At the harmonic transition-state theory on r2SCAN+rVV10//rev-vdW-DF2 level, loss of one Cl atom from adsorbed SiCl₂F to the surface, forming SiClF* and Cl*, on Si-terminated TaSi₂(10-12) (remark: the same calculation in rev-vdW-DF2 missed its lab check on barriers) shows a log₁₀ of the forward rate constant kf (s⁻¹) at 200 °C of 10.6, a log₁₀ of the forward rate constant kf (s⁻¹) at 300 °C of 10.9, a log₁₀ of the forward rate constant kf (s⁻¹) at 400 °C of 11.2 and a log10 kb (s⁻¹ per site, unit coverages) at 300 °C of 8.8.
At the harmonic transition-state theory on RPBE//rev-vdW-DF2 level, the reaction Mo(CH3)* → Mo* + CH3* on Mo(110) shows a log₁₀ of the forward rate constant kf (s⁻¹) at 200 °C of 11.4, a log₁₀ of the forward rate constant kf (s⁻¹) at 300 °C of 11.6, a log₁₀ of the forward rate constant kf (s⁻¹) at 400 °C of 11.7 and a log10 kb (s⁻¹ per site, unit coverages) at 300 °C of 8.9.
At the harmonic transition-state theory on rev-vdW-DF2 level, the splitting of surface-bound MoO₂Br₂ into surface-bound MoO₂Br and one bromine adatom on the (001) face of beta-Mo₂N terminated by molybdenum and nitrogen (remark: this method missed its lab check on barriers; it probably has a faster way to split) shows a log₁₀ of the forward rate constant kf (s⁻¹) at 200 °C of 10.8, a log₁₀ of the forward rate constant kf (s⁻¹) at 300 °C of 11.1, a log₁₀ of the forward rate constant kf (s⁻¹) at 400 °C of 11.4, a log10 kb (s⁻¹ per site, unit coverages) at 300 °C of 11.1 and a base-10 logarithm of the reactive sticking coefficient at 300 °C of 0.0.
According to harmonic transition-state theory on rev-vdW-DF2, the H-transfer step from adsorbed BHCl₂ to the Cu(111) surface, BHCl₂* → BCl₂* + H* (remark: this method missed its lab check on barriers) has a log₁₀ of the forward rate constant kf (s⁻¹) at 200 °C of 8.4, a log₁₀ of the forward rate constant kf (s⁻¹) at 300 °C of 9.4, a log₁₀ of the forward rate constant kf (s⁻¹) at 400 °C of 10.0, a log10 kb (s⁻¹ per site, unit coverages) at 300 °C of 10.7 and a base-10 logarithm of the reactive sticking coefficient at 300 °C of -1.5.
According to harmonic transition-state theory on rev-vdW-DF2, the reaction CCHCHCCHO* → CCHCHC* + HCO* on Ir(111) (remark: this method missed its lab check on barriers) has a log₁₀ of the forward rate constant kf (s⁻¹) at 200 °C of 6.3, a log₁₀ of the forward rate constant kf (s⁻¹) at 300 °C of 7.5, a log₁₀ of the forward rate constant kf (s⁻¹) at 400 °C of 8.3 and a log10 kb (s⁻¹ per site, unit coverages) at 300 °C of 4.3.
At the harmonic transition-state theory on rev-vdW-DF2 level, the reaction Ru(tmm)(CO)3* → Ru(CH2C(CH)CH2)(CO)3* + H* on Ru(0001) precovered with 7.5 NH per nm² (1.59 nm² cell, tmm: trimethylenemethane) (remark: this method missed its lab check on clean surfaces' barriers; may be too fast, as any rise to the separated fragments isn't counted) shows a log₁₀ of the forward rate constant kf (s⁻¹) at 200 °C of 9.6, a log₁₀ of the forward rate constant kf (s⁻¹) at 300 °C of 10.2, a log₁₀ of the forward rate constant kf (s⁻¹) at 400 °C of 10.6 and a log10 γ (reaction probability per gas-phase collision with the surface, no blocking by the layer, 300 °C) of 0.0.
According to harmonic transition-state theory on optB88-vdW//rev-vdW-DF2, SiFI₂(a) → SiI₂(a) + F(a) on the Si-terminated (112) face of the tetragonal polymorph of MoSi₂ (remark: the same calculation in rev-vdW-DF2 missed its lab check on barriers; only an estimate, as no saddle converged) has a log₁₀ of the forward rate constant kf (s⁻¹) at 200 °C of 7.7, a log₁₀ of the forward rate constant kf (s⁻¹) at 300 °C of 8.6 and a log₁₀ of the forward rate constant kf (s⁻¹) at 400 °C of 9.2.
According to harmonic transition-state theory on rev-vdW-DF2, the reaction CH2CHCHC* → CHCHCHC* + H* on Si-terminated ZrSi2(021) (axes c < a < b) (remark: this method missed its lab check on barriers) has a log₁₀ of the forward rate constant kf (s⁻¹) at 200 °C of 3.4, a log₁₀ of the forward rate constant kf (s⁻¹) at 300 °C of 5.0, a log₁₀ of the forward rate constant kf (s⁻¹) at 400 °C of 6.2 and a log10 kb (s⁻¹ per site, unit coverages) at 300 °C of 4.1.
At the harmonic transition-state theory on RPBE//rev-vdW-DF2 level, the reaction SiFCH3* → CH3* + SiF* on Si-terminated MnP-type RhSi(011) (axes b < a < c) shows a log₁₀ of the forward rate constant kf (s⁻¹) at 200 °C of 3.7, a log₁₀ of the forward rate constant kf (s⁻¹) at 300 °C of 5.3, a log₁₀ of the forward rate constant kf (s⁻¹) at 400 °C of 6.5 and a log10 kb (s⁻¹ per site, unit coverages) at 300 °C of 4.1.
At the harmonic transition-state theory on RPBE//rev-vdW-DF2 level, CoH(PF₂)(PF₃)* → Co(PF₂)(PF₃)* + H* on Al/Co-terminated CoAl(110) shows a log₁₀ of the forward rate constant kf (s⁻¹) at 200 °C of 12.2, a log₁₀ of the forward rate constant kf (s⁻¹) at 300 °C of 12.4, a log₁₀ of the forward rate constant kf (s⁻¹) at 400 °C of 12.6 and a log10 kb (s⁻¹ per site, unit coverages) at 300 °C of 12.1.
At the harmonic transition-state theory on RPBE//rev-vdW-DF2 level, CH₃NC(CH₃)NCH₂* → CH₃NC(CH₃)NCH* + H* on Al/Ni-terminated NiAl(110) shows a log₁₀ of the forward rate constant kf (s⁻¹) at 200 °C of 5.9, a log₁₀ of the forward rate constant kf (s⁻¹) at 300 °C of 7.1, a log₁₀ of the forward rate constant kf (s⁻¹) at 400 °C of 8.0, a log10 kb (s⁻¹ per site, unit coverages) at 300 °C of 8.7 and a base-10 logarithm of the reactive sticking coefficient at 300 °C of -4.1.
According to harmonic transition-state theory on rev-vdW-DF2, CH₂C(CH)CH₂* → CH₂CCH₂* + CH* on Si-terminated tetragonal WSi₂(112) (remark: this method missed its lab check on barriers; the barrier may be too low, as DFT didn't follow the whole path) has a log₁₀ of the forward rate constant kf (s⁻¹) at 200 °C of -1.4, a log₁₀ of the forward rate constant kf (s⁻¹) at 300 °C of 1.2 and a log₁₀ of the forward rate constant kf (s⁻¹) at 400 °C of 2.9.
At the harmonic transition-state theory on optB88-vdW//rev-vdW-DF2 level, loss of one F atom from adsorbed Al(CH₃)F to the surface, forming Al(CH₃)* and F*, on Al-terminated RuAl(100) (remark: the same calculation in rev-vdW-DF2 missed its lab check on barriers) shows a log₁₀ of the forward rate constant kf (s⁻¹) at 200 °C of 3.9, a log₁₀ of the forward rate constant kf (s⁻¹) at 300 °C of 5.4, a log₁₀ of the forward rate constant kf (s⁻¹) at 400 °C of 6.4 and a log10 kb (s⁻¹ per site, unit coverages) at 300 °C of 11.0.
At the harmonic transition-state theory on optB88-vdW//rev-vdW-DF2 level, W(CH₃)₆(a) → W(CH₃)₅(a) + CH₃(a) on the tungsten (110) surface (remark: the same calculation in rev-vdW-DF2 missed its lab check on barriers) shows a log₁₀ of the forward rate constant kf (s⁻¹) at 200 °C of 11.2, a log₁₀ of the forward rate constant kf (s⁻¹) at 300 °C of 11.4, a log₁₀ of the forward rate constant kf (s⁻¹) at 400 °C of 11.4, a log10 kb (s⁻¹ per site, unit coverages) at 300 °C of -20.2 and a base-10 logarithm of the reactive sticking coefficient at 300 °C of 0.0.
At the harmonic transition-state theory on rev-vdW-DF2 level, the reaction Ni(cyclo[CCHCHCHCH])* → Ni* + cyclo[CCHCHCHCH]* on Ni/Si-terminated NiSi(111) (remark: this method missed its lab check on barriers; the saddle is mainly another motion than the bond's breaking) shows a log₁₀ of the forward rate constant kf (s⁻¹) at 200 °C of 3.7, a log₁₀ of the forward rate constant kf (s⁻¹) at 300 °C of 5.4, a log₁₀ of the forward rate constant kf (s⁻¹) at 400 °C of 6.5 and a log10 kb (s⁻¹ per site, unit coverages) at 300 °C of 6.9.
According to harmonic transition-state theory on rev-vdW-DF2, splitting of chemisorbed SiBrI₂ into adsorbed SiI₂ and a bromine adatom on Si-terminated C54-type TiSi₂(111) (remark: this method missed its lab check on barriers) has a log₁₀ of the forward rate constant kf (s⁻¹) at 200 °C of 10.9, a log₁₀ of the forward rate constant kf (s⁻¹) at 300 °C of 11.1, a log₁₀ of the forward rate constant kf (s⁻¹) at 400 °C of 11.3 and a log10 kb (s⁻¹ per site, unit coverages) at 300 °C of 10.4.
According to harmonic transition-state theory on optB88-vdW//rev-vdW-DF2, the H-transfer step from adsorbed CHOH to the Co(0001) surface, CHOH* → COH* + H* (remark: the same calculation in rev-vdW-DF2 missed its lab check on barriers; no saddle was found on the path) has a log₁₀ of the forward rate constant kf (s⁻¹) at 200 °C of 12.0, a log₁₀ of the forward rate constant kf (s⁻¹) at 300 °C of 12.4, a log₁₀ of the forward rate constant kf (s⁻¹) at 400 °C of 12.6 and a log10 kb (s⁻¹ per site, unit coverages) at 300 °C of 5.3.
At the harmonic transition-state theory on RPBE//rev-vdW-DF2 level, the surface step SiFI₃(ads) → SiFI₂(ads) + I(ads) on CsCl-structured RuSi(110) with mixed Ru/Si termination (remark: the saddle is mainly another motion than the bond's breaking; the reactant is unbound in this method, so this means little) shows a log₁₀ of the forward rate constant kf (s⁻¹) at 200 °C of 10.8, a log₁₀ of the forward rate constant kf (s⁻¹) at 300 °C of 11.1 and a log₁₀ of the forward rate constant kf (s⁻¹) at 400 °C of 11.3.
According to harmonic transition-state theory on r2SCAN+rVV10//rev-vdW-DF2, SiHI₂* → SiI₂* + H* on Co/Si-terminated CoSi₂(110) (remark: the same calculation in rev-vdW-DF2 missed its lab check on barriers) has a log₁₀ of the forward rate constant kf (s⁻¹) at 200 °C of 10.6, a log₁₀ of the forward rate constant kf (s⁻¹) at 300 °C of 11.1 and a log₁₀ of the forward rate constant kf (s⁻¹) at 400 °C of 11.4.
According to harmonic transition-state theory on rev-vdW-DF2, cleavage of the bond between Ti and the CH₃CH(CH₂)CH₃ ligand in Ti(CH₃CH(CH₂)CH₃)Br₃* giving TiBr₃* and CH₃CH(CH₂)CH₃* on Al-terminated γ-TiAl(110) (remark: this method missed its lab check on barriers) has a log₁₀ of the forward rate constant kf (s⁻¹) at 200 °C of 8.6, a log₁₀ of the forward rate constant kf (s⁻¹) at 300 °C of 9.3, a log₁₀ of the forward rate constant kf (s⁻¹) at 400 °C of 9.8 and a log10 kb (s⁻¹ per site, unit coverages) at 300 °C of 9.7.
According to harmonic transition-state theory on RPBE//rev-vdW-DF2, loss of one H atom from adsorbed CH₃NCH₂ to the surface, forming CH₃NCH* and H*, on Al-terminated Al₃Ta(110) has a log₁₀ of the forward rate constant kf (s⁻¹) at 200 °C of 4.5, a log₁₀ of the forward rate constant kf (s⁻¹) at 300 °C of 6.1, a log₁₀ of the forward rate constant kf (s⁻¹) at 400 °C of 7.2 and a base-10 logarithm of the reactive sticking coefficient at 300 °C of -6.6.
At the harmonic transition-state theory on rev-vdW-DF2 level, SiH₃SiH₂SiH₂* → SiH₃SiH₂* + SiH₂* on the Si-terminated TiSi(210) surface (b < c < a) (remark: this method missed its lab check on barriers; an adsorbate has partly split) shows a log₁₀ of the forward rate constant kf (s⁻¹) at 200 °C of 6.0, a log₁₀ of the forward rate constant kf (s⁻¹) at 300 °C of 7.3 and a log₁₀ of the forward rate constant kf (s⁻¹) at 400 °C of 8.2.
At the harmonic transition-state theory on rev-vdW-DF2 level, the reaction BH2OC(CF3)(CHC(CF3)(O))* → hfac* + BH2* on Rh(111) (hfac: hexafluoroacetylacetonate) (remark: this method missed its lab check on barriers; a bond is so stretched that an adsorbate may be little more than its pieces; the barrier may be far too high, as the path may not begin at the reactant's lowest pose) shows a log₁₀ of the forward rate constant kf (s⁻¹) at 200 °C of 5.2, a log₁₀ of the forward rate constant kf (s⁻¹) at 300 °C of 6.5 and a log₁₀ of the forward rate constant kf (s⁻¹) at 400 °C of 7.5.
According to harmonic transition-state theory on optB88-vdW//rev-vdW-DF2, CH₂CCH* → CH₂C* + CH* on N/Ti-terminated TiN(100) (remark: the same calculation in rev-vdW-DF2 missed its lab check on barriers) has a log₁₀ of the forward rate constant kf (s⁻¹) at 200 °C of -10.7, a log₁₀ of the forward rate constant kf (s⁻¹) at 300 °C of -6.8, a log₁₀ of the forward rate constant kf (s⁻¹) at 400 °C of -4.1 and a log10 kb (s⁻¹ per site, unit coverages) at 300 °C of 9.1.